Simulation summary

Q: What does r²SCAN-D4//rev-vdW-DF2 give for the sublimation In2(mmp)2(Me)4(s) → In2(mmp)2(Me)4(g) (P21/c molecular crystal with 2 formula units in the primitive unit cell) (remark: the same calculation in rev-vdW-DF2 missed its lab check on differences between like compounds)?
A: The sublimation enthalpy at 298 K is 106.1 kJ/mol.

Task: estimate the PBE0-D4//rev-vdW-DF2 result for the sublimation 1/2 Hf2(C6H15NSi)2(NMe2)4(s) → HfC10H27N3Si(g) (C6H15NSi has SMILES CC(C)(C)[Si](C)(C)[N-2]) (P21/c molecular crystal with 2 formula units in the primitive unit cell) (remark: the same calculation in rev-vdW-DF2 missed its lab check on differences between like compounds).
Answer: sublimation enthalpy at 298 K 337.4 kJ/mol

Task: estimate the rev-vdW-DF2 result for the sublimation Sn3(Me)6S3(s) → Sn3(Me)6S3(g) (P21/c molecular crystal with 8 formula units in the primitive unit cell) (remark: this method missed its lab check on differences between like compounds; this functional's sublimation energies depend on the pseudopotentials).
Answer: sublimation enthalpy at 298 K 112.5 kJ/mol

Q: What does r²SCAN-D4//rev-vdW-DF2 give for solid C10H24Cl2GeN6 (SMILES CN(C)C(=[N][Ge]([Cl])([Cl])[N]=C(N(C)C)N(C)C)N(C)C) (P21/c molecular crystal with 4 formula units in the primitive unit cell) (remark: the same calculation in rev-vdW-DF2 missed its lab check on differences between like compounds)?
A: The sublimation enthalpy at 298 K is 122.6 kJ/mol.

Q: What does r²SCAN+rVV10//rev-vdW-DF2 give for solid In(tBu)3 (molecular crystal, space group P21/c, 4 formula units per primitive cell) (remark: the same calculation in rev-vdW-DF2 missed its lab check on differences between like compounds)?
A: The sublimation enthalpy at 298 K is 95.8 kJ/mol.

Q: What does r²SCAN-D4//rev-vdW-DF2 give for solid Ir(C5Me5)(cod) (molecular crystal, space group P21/c, 4 formula units per primitive cell, hypothetical packing copied from the Co analogue) (remark: the same calculation in rev-vdW-DF2 missed its lab check on differences between like compounds)?
A: The sublimation enthalpy at 298 K is 97.5 kJ/mol.

Q: What does PBE0-D4//rev-vdW-DF2 give for the sublimation Ag2(thd)2(PEt3)2(s) → Ag2(thd)2(PEt3)2(g) (molecular crystal, space group P-1, 2 formula units per primitive cell) (remark: the same calculation in rev-vdW-DF2 missed its lab check on differences between like compounds)?
A: The sublimation enthalpy at 298 K is 167.3 kJ/mol.